{"formula": "polar orthorhombic (Pca21) HfO2 with Ca on 3.12% of the cation sites and compensating vacancies on 1.56% of the O sites", "case": "stress-free, one quasi-random Hf31CaO63 cell, uniform polarization reversal with oxygen crossing the cation planes, through Pbcm", "xc": "r2SCAN+rVV10", "remark": "this method missed its lab check; real films switch at far lower fields", "forward-switching intrinsic E_c, from the steepest gradient of the energy–polarization path [MV/cm]": 18.4, "backward intrinsic coercive field (maximum-slope estimate from the switching path) [MV/cm]": 18.3}
{"formula": "polar orthorhombic (Pca21) Hf0.5Zr0.5O2 with In on 12.5% of the cation sites and Ta on 12.5% of the cation sites", "case": "stress-free, one quasi-random Hf12Zr12In4Ta4O64 cell, uniform polarization reversal with oxygen crossing the cation planes, through Pbcm", "xc": "r²SCAN", "remark": "the same calculation in r2SCAN+rVV10 missed its lab check; real films switch at far lower fields", "forward-switching intrinsic E_c, from the steepest gradient of the energy–polarization path [MV/cm]": 18.0, "backward intrinsic coercive field (maximum-slope estimate from the switching path) [MV/cm]": 16.3}
{"formula": "w-GaN:B with B at 16.7% of cation sites", "case": "(0001)-oriented film at -3% epitaxial strain, biaxial, one Ga40B8N48 special quasirandom structure, uniform switching through the hexagonal layered (h-BN-type) phase", "xc": "r²SCAN", "remark": "the same calculation in r2SCAN+rVV10 missed its lab check; real films switch at far lower fields", "forward-switching intrinsic E_c, from the steepest gradient of the energy–polarization path [MV/cm]": 44.7, "backward intrinsic coercive field (maximum-slope estimate from the switching path) [MV/cm]": 42.7}
{"formula": "polar orthorhombic (Pca21) Hf0.5Zr0.5O2 with Dy on 6.25% of the cation sites and compensating vacancies on 1.56% of the O sites", "case": "stress-free, one SQS (Hf15Zr15Dy2O63), homogeneous switching, polar layers become spacers and spacers become polar", "xc": "r2SCAN+rVV10", "remark": "this method missed its lab check; real films switch at far lower fields", "forward-switching intrinsic E_c, from the steepest gradient of the energy–polarization path [MV/cm]": 10.5, "backward intrinsic coercive field (maximum-slope estimate from the switching path) [MV/cm]": 8.6}
{"formula": "w-Al0.83Sc0.17N:La with La at 12.5% of cation sites", "case": "zero stress, one Al34Sc8La6N48 SQS supercell, coherent switching path through the planar layered-hexagonal structure", "xc": "r2SCAN+rVV10", "remark": "this method missed its lab check; real films switch at far lower fields", "forward-switching intrinsic E_c, from the steepest gradient of the energy–polarization path [MV/cm]": 24.7, "backward intrinsic coercive field (maximum-slope estimate from the switching path) [MV/cm]": 31.0}
{"formula": "polar orthorhombic (Pca21) Hf0.5Zr0.5O2 with Y on 6.25% of the cation sites and compensating vacancies on 1.56% of the O sites", "case": "(111) film, -1% biaxial strain, Hf15Zr15Y2O63 SQS cell, homogeneous polarization switching with polar and spacer layers interchanged", "xc": "GGA-PBEsol", "remark": "the same calculation in r2SCAN+rVV10 missed its lab check; real films switch at far lower fields", "forward-switching intrinsic E_c, from the steepest gradient of the energy–polarization path [MV/cm]": 10.0, "backward intrinsic coercive field (maximum-slope estimate from the switching path) [MV/cm]": 8.0}
{"formula": "polar orthorhombic (Pca21) HfO2", "case": "+2% biaxially strained (001) film, homogeneous polarization reversal along the T-phase path", "xc": "LDA", "remark": "the same calculation in r2SCAN+rVV10 missed its lab check; the tetragonal structure is no minimum here, so the path may pass by others; real films switch at far lower fields", "forward-switching intrinsic E_c, from the steepest gradient of the energy–polarization path [MV/cm]": 17.2, "backward intrinsic coercive field (maximum-slope estimate from the switching path) [MV/cm]": 17.2}
{"formula": "polar orthorhombic (Pca21) Hf0.5Zr0.5O2 with Sc on 6.25% of the cation sites and compensating vacancies on 1.56% of the O sites", "case": "(111)-oriented film at -2% epitaxial strain, biaxial, one Hf15Zr15Sc2O63 special quasirandom structure, uniform switching through the Pbcm phase, oxygen ions passing through the cation planes", "xc": "r²SCAN", "remark": "the same calculation in r2SCAN+rVV10 missed its lab check; real films switch at far lower fields", "forward-switching intrinsic E_c, from the steepest gradient of the energy–polarization path [MV/cm]": 16.8, "backward intrinsic coercive field (maximum-slope estimate from the switching path) [MV/cm]": 16.5}
{"formula": "ZnO (wurtzite, P6_3mc)", "case": "film orientation (0001), biaxial strain -1%, switching path: uniform, via layered hexagonal", "xc": "r²SCAN", "remark": "the same calculation in r2SCAN+rVV10 missed its lab check; real films switch at far lower fields", "forward-switching intrinsic E_c, from the steepest gradient of the energy–polarization path [MV/cm]": 34.1, "backward intrinsic coercive field (maximum-slope estimate from the switching path) [MV/cm]": 34.1}
{"formula": "Al,Sc-codoped polar orthorhombic (Pca2_1) HfO2 with Al on 3.12% and Sc on 3.12% of the cation sites and compensating vacancies on 1.56% of the O sites", "case": "stress-free, one SQS (Hf30AlScO63), homogeneous switching, polar layers become spacers and spacers become polar", "xc": "r²SCAN", "remark": "the same calculation in r2SCAN+rVV10 missed its lab check; another path to the same state is lower; real films switch at far lower fields", "forward-switching intrinsic E_c, from the steepest gradient of the energy–polarization path [MV/cm]": 15.9, "backward intrinsic coercive field (maximum-slope estimate from the switching path) [MV/cm]": 13.2}
{"formula": "HfO2 (Pca2₁) doped with Ce at 12.5% of the cation sublattice", "case": "stress-free, one SQS (Hf28Ce4O64), homogeneous switching, polar layers become spacers and spacers become polar", "xc": "r2SCAN+rVV10", "remark": "this method missed its lab check; another path to the same state is lower; real films switch at far lower fields", "forward-switching intrinsic E_c, from the steepest gradient of the energy–polarization path [MV/cm]": 15.2, "backward intrinsic coercive field (maximum-slope estimate from the switching path) [MV/cm]": 14.4}
{"formula": "Sc-doped wurtzite GaN with Sc on 50% of cation sites, filling adjacent (0001) planes one after another", "case": "stress-free Ga24Sc24N48 supercell, coherent polarization reversal via the layered hexagonal structure", "xc": "LDA", "remark": "the same calculation in r2SCAN+rVV10 missed its lab check; real films switch at far lower fields", "forward-switching intrinsic E_c, from the steepest gradient of the energy–polarization path [MV/cm]": 13.7, "backward intrinsic coercive field (maximum-slope estimate from the switching path) [MV/cm]": 13.7}
{"formula": "polar orthorhombic (Pca21) HfO2 with Co on 3.12% of the cation sites and compensating vacancies on 1.56% of the O sites", "case": "stress-free, one SQS (Hf31CoO63), homogeneous switching, polar layers become spacers and spacers become polar", "xc": "r2SCAN+rVV10", "remark": "this method missed its lab check; another path to the same state is lower; real films switch at far lower fields", "forward-switching intrinsic E_c, from the steepest gradient of the energy–polarization path [MV/cm]": 18.4, "backward intrinsic coercive field (maximum-slope estimate from the switching path) [MV/cm]": 15.8}
{"formula": "HfO2 (Pca2₁) doped with Ce at 6.25% of the cation sublattice", "case": "(001)-oriented film at 0% epitaxial strain, biaxial, one Hf30Ce2O64 special quasirandom structure, uniform switching through the Pbcm phase, oxygen ions passing through the cation planes", "xc": "r2SCAN+rVV10", "remark": "this method missed its lab check; real films switch at far lower fields", "forward-switching intrinsic E_c, from the steepest gradient of the energy–polarization path [MV/cm]": 17.3, "backward intrinsic coercive field (maximum-slope estimate from the switching path) [MV/cm]": 17.3}
{"formula": "w-Al0.67Sc0.33N:B with B at 4.17% of cation sites", "case": "zero stress, one Al30Sc16B2N48 SQS supercell, coherent switching path through the planar layered-hexagonal structure", "xc": "r²SCAN", "remark": "the same calculation in r2SCAN+rVV10 missed its lab check; real films switch at far lower fields", "forward-switching intrinsic E_c, from the steepest gradient of the energy–polarization path [MV/cm]": 17.4, "backward intrinsic coercive field (maximum-slope estimate from the switching path) [MV/cm]": 16.6}
{"formula": "Sn-doped polar orthorhombic (Pca2_1) Hf0.5Zr0.5O2 with Sn on 6.25% of the cation sites and uncompensated vacancies on 3.12% of the O sites", "case": "zero stress, single Hf15Zr15Sn2O62 SQS, homogeneous polarization switching via the tetragonal phase", "xc": "LDA", "remark": "the same calculation in r2SCAN+rVV10 missed its lab check; the tetragonal structure is distorted; real films switch at far lower fields", "forward-switching intrinsic E_c, from the steepest gradient of the energy–polarization path [MV/cm]": 11.7, "backward intrinsic coercive field (maximum-slope estimate from the switching path) [MV/cm]": 7.3}
{"formula": "w-Al0.67Sc0.33N:Lu with Lu at 4.17% of cation sites", "case": "zero stress, one Al30Sc16Lu2N48 SQS supercell, coherent switching path through the planar layered-hexagonal structure", "xc": "GGA-PBEsol", "remark": "the same calculation in r2SCAN+rVV10 missed its lab check; real films switch at far lower fields", "forward-switching intrinsic E_c, from the steepest gradient of the energy–polarization path [MV/cm]": 8.1, "backward intrinsic coercive field (maximum-slope estimate from the switching path) [MV/cm]": 8.5}
{"formula": "polar orthorhombic (Pca21) ZrO2 with Lu on 3.12% of the cation sites and Nb on 3.12% of the cation sites", "case": "zero stress, single Zr30LuNbO64 SQS, homogeneous polarization switching via the tetragonal phase", "xc": "LDA", "remark": "the same calculation in r2SCAN+rVV10 missed its lab check; real films switch at far lower fields", "forward-switching intrinsic E_c, from the steepest gradient of the energy–polarization path [MV/cm]": 10.8, "backward intrinsic coercive field (maximum-slope estimate from the switching path) [MV/cm]": 10.9}
{"formula": "wurtzite GaN with Ca on 8.33% of the cation sites and Si on 8.33% of the cation sites", "case": "stress-free, one quasi-random Ga40Ca4Si4N48 cell, uniform polarization reversal through the layered hexagonal structure", "xc": "LDA", "remark": "the same calculation in r2SCAN+rVV10 missed its lab check; real films switch at far lower fields", "forward-switching intrinsic E_c, from the steepest gradient of the energy–polarization path [MV/cm]": 41.5, "backward intrinsic coercive field (maximum-slope estimate from the switching path) [MV/cm]": 43.1}
{"formula": "w-Al0.75Sc0.25N:Ga with Ga at 16.7% of cation sites", "case": "(0001)-oriented film at -2% epitaxial strain, biaxial, one Al28Sc12Ga8N48 special quasirandom structure, uniform switching through the hexagonal layered (h-BN-type) phase", "xc": "r²SCAN", "remark": "the same calculation in r2SCAN+rVV10 missed its lab check; real films switch at far lower fields", "forward-switching intrinsic E_c, from the steepest gradient of the energy–polarization path [MV/cm]": 37.7, "backward intrinsic coercive field (maximum-slope estimate from the switching path) [MV/cm]": 37.8}
{"formula": "polar orthorhombic (Pca21) ZrO2 with Sc on 6.25% of the cation sites and compensating vacancies on 1.56% of the O sites", "case": "(001) film, -3% biaxial strain, Zr30Sc2O63 SQS cell, homogeneous polarization switching with polar and spacer layers interchanged", "xc": "GGA-PBEsol", "remark": "the same calculation in r2SCAN+rVV10 missed its lab check; real films switch at far lower fields", "forward-switching intrinsic E_c, from the steepest gradient of the energy–polarization path [MV/cm]": 10.3, "backward intrinsic coercive field (maximum-slope estimate from the switching path) [MV/cm]": 8.5}
{"formula": "Hf0.5Zr0.5O2 (Pca2₁) doped with C at 3.12% of the cation sublattice", "case": "stress-free, one SQS (Zr16Hf15CO64), homogeneous switching, polar layers become spacers and spacers become polar", "xc": "r²SCAN", "remark": "the same calculation in r2SCAN+rVV10 missed its lab check; real films switch at far lower fields", "forward-switching intrinsic E_c, from the steepest gradient of the energy–polarization path [MV/cm]": 13.0, "backward intrinsic coercive field (maximum-slope estimate from the switching path) [MV/cm]": 7.7}
{"formula": "ZrO2 (Pca2₁) doped with Te at 12.5% of the cation sublattice", "case": "stress-free, one SQS (Zr28Te4O64), homogeneous switching, polar layers become spacers and spacers become polar", "xc": "GGA-PBEsol", "remark": "the same calculation in r2SCAN+rVV10 missed its lab check; real films switch at far lower fields", "forward-switching intrinsic E_c, from the steepest gradient of the energy–polarization path [MV/cm]": 21.2, "backward intrinsic coercive field (maximum-slope estimate from the switching path) [MV/cm]": 18.6}
{"formula": "polar orthorhombic (Pca21) ZrO2 with Ce on 6.25% of the cation sites", "case": "(001) film at +1% biaxial strain, one quasi-random Zr30Ce2O64 cell, uniform polarization reversal with the polar and spacer layers swapping roles", "xc": "LDA", "remark": "the same calculation in r2SCAN+rVV10 missed its lab check; real films switch at far lower fields", "forward-switching intrinsic E_c, from the steepest gradient of the energy–polarization path [MV/cm]": 8.6, "backward intrinsic coercive field (maximum-slope estimate from the switching path) [MV/cm]": 8.6}
{"formula": "w-Al0.83Sc0.17N:La with La at 4.17% of cation sites", "case": "zero stress, one Al38Sc8La2N48 SQS supercell, coherent switching path through the planar layered-hexagonal structure", "xc": "LDA", "remark": "the same calculation in r2SCAN+rVV10 missed its lab check; real films switch at far lower fields", "forward-switching intrinsic E_c, from the steepest gradient of the energy–polarization path [MV/cm]": 19.8, "backward intrinsic coercive field (maximum-slope estimate from the switching path) [MV/cm]": 19.9}
{"formula": "polar orthorhombic (Pca21) ZrO2 with Sr on 3.12% of the cation sites and compensating vacancies on 1.56% of the O sites", "case": "stress-free, one SQS (Zr31SrO63), homogeneous switching, polar layers become spacers and spacers become polar", "xc": "LDA", "remark": "the same calculation in r2SCAN+rVV10 missed its lab check; real films switch at far lower fields", "forward-switching intrinsic E_c, from the steepest gradient of the energy–polarization path [MV/cm]": 8.4, "backward intrinsic coercive field (maximum-slope estimate from the switching path) [MV/cm]": 6.5}
{"formula": "w-AlN:In with In at 8.33% of cation sites", "case": "(0001)-oriented film at 0% epitaxial strain, biaxial, one Al44In4N48 special quasirandom structure, uniform switching through the hexagonal layered (h-BN-type) phase", "xc": "GGA-PBEsol", "remark": "the same calculation in r2SCAN+rVV10 missed its lab check; real films switch at far lower fields", "forward-switching intrinsic E_c, from the steepest gradient of the energy–polarization path [MV/cm]": 36.2, "backward intrinsic coercive field (maximum-slope estimate from the switching path) [MV/cm]": 36.2}
{"formula": "polar orthorhombic (Pca21) Hf0.5Zr0.5O2 with Y on 6.25% of the cation sites and compensating vacancies on 1.56% of the O sites", "case": "stress-free, one SQS (Hf15Zr15Y2O63), homogeneous switching, polar layers become spacers and spacers become polar", "xc": "r2SCAN+rVV10", "remark": "this method missed its lab check; real films switch at far lower fields", "forward-switching intrinsic E_c, from the steepest gradient of the energy–polarization path [MV/cm]": 10.5, "backward intrinsic coercive field (maximum-slope estimate from the switching path) [MV/cm]": 8.9}
{"formula": "polar orthorhombic (Pca21) ZrO2 with Ba on 3.12% of the cation sites and compensating vacancies on 1.56% of the O sites", "case": "(001)-oriented film at -1% epitaxial strain, biaxial, one Zr31BaO63 special quasirandom structure, uniform switching through the Pbcm phase, oxygen ions passing through the cation planes", "xc": "LDA", "remark": "the same calculation in r2SCAN+rVV10 missed its lab check; real films switch at far lower fields", "forward-switching intrinsic E_c, from the steepest gradient of the energy–polarization path [MV/cm]": 19.5, "backward intrinsic coercive field (maximum-slope estimate from the switching path) [MV/cm]": 16.6}
{"formula": "wurtzite-structure AlN with an overall cation-site In fraction of 16.7% and the dopants placed only in every other basal plane", "case": "stress-free Al40In8N48 supercell, coherent polarization reversal via the layered hexagonal structure", "xc": "r²SCAN", "remark": "the same calculation in r2SCAN+rVV10 missed its lab check; real films switch at far lower fields", "forward-switching intrinsic E_c, from the steepest gradient of the energy–polarization path [MV/cm]": 39.5, "backward intrinsic coercive field (maximum-slope estimate from the switching path) [MV/cm]": 38.9}
{"formula": "polar orthorhombic (Pca21) Hf0.5Zr0.5O2", "case": "zero stress, single Hf16Zr16O64 SQS, homogeneous polarization switching via the tetragonal phase", "xc": "r²SCAN", "remark": "the same calculation in r2SCAN+rVV10 missed its lab check; real films switch at far lower fields", "forward-switching intrinsic E_c, from the steepest gradient of the energy–polarization path [MV/cm]": 14.2, "backward intrinsic coercive field (maximum-slope estimate from the switching path) [MV/cm]": 14.3}
{"formula": "HfO2 (Pca2₁) doped with Si at 6.25% of the cation sublattice", "case": "(001)-oriented film at -1% epitaxial strain, biaxial, one Hf30Si2O64 special quasirandom structure, uniform switching through the Pbcm phase, oxygen ions passing through the cation planes", "xc": "r2SCAN+rVV10", "remark": "this method missed its lab check; real films switch at far lower fields", "forward-switching intrinsic E_c, from the steepest gradient of the energy–polarization path [MV/cm]": 25.6, "backward intrinsic coercive field (maximum-slope estimate from the switching path) [MV/cm]": 22.2}